DFT results

| Formula | Functional | Remark | Result |
|---|---|---|---|
| cubic AlSb(110) grown on cubic Cu2O(110), coincidence cell 2 | r²SCAN+rVV10 | - | work of separation 1.27 J/m²; shortest distance across 1.79 Å; interface dipole 0.593 eV |
| cubic Pt(100) grown on cubic MgPd(100), coincidence cell 2 | r²SCAN+rVV10 | - | work of separation 3.95 J/m²; shortest distance across 2.54 Å; contact potential 2.67 eV |
| cubic Pt(111) grown on tetragonal Mo5Si3(100), coincidence cell 4 | r²SCAN+rVV10 | - | work of separation 4.85 J/m²; shortest distance across 2.35 Å; contact potential 1.51 eV |
| P63/mmc PtSb(10-10) on P6/mmm YSi2(10-11) | r²SCAN+rVV10 | - | work of separation 1.33 J/m²; shortest distance across 2.32 Å; contact potential 0.452 eV |
| cubic Al(100) grown on cubic K2Pt(111) | r²SCAN+rVV10 | this method failed a lab check: work of separation | work of separation 0.348 J/m² |
| tetragonal CoPt(100) grown on cubic Cu(100) | r²SCAN+rVV10 | - | work of separation 3.68 J/m²; shortest distance across 2.36 Å; contact potential 0.112 eV |
| cubic AlAs(110) grown on cubic BP(110) | r²SCAN+rVV10 | - | work of separation 1.62 J/m²; shortest distance across 2.07 Å; interface dipole -1.01 eV |
| monoclinic Ga4GeO8(001) grown on cubic RbGeI3(100) | r²SCAN+rVV10 | - | work of separation 0.289 J/m²; shortest distance across 2.06 Å; interface dipole -1.16 eV |
| Cu(111) bonded to Ta2C(01−12) (anti-CdI2 type) | r²SCAN+rVV10 | - | work of separation 3.44 J/m²; work of adhesion (at most twice the metal's surface energy) 3.44 J/m²; contact angle 31.3 degrees; spacing 1.80 Å |
| P41212 Ti5Si4(001) on Pm-3m SrTl(111) | r²SCAN+rVV10 | - | work of separation 1.82 J/m²; shortest distance across 2.62 Å; contact potential 0.135 eV |
| I4/m Nb5Se4(100) on P21/m TaSe3(001) | r²SCAN+rVV10 | - | work of separation 0.664 J/m²; shortest distance across 2.63 Å; contact potential -1.51 eV |
| cubic NdCd(110) grown on orthorhombic Ag3Sn(100), coincidence cell 3 | r²SCAN+rVV10 | - | work of separation 1.92 J/m²; shortest distance across 2.77 Å; contact potential -1.17 eV |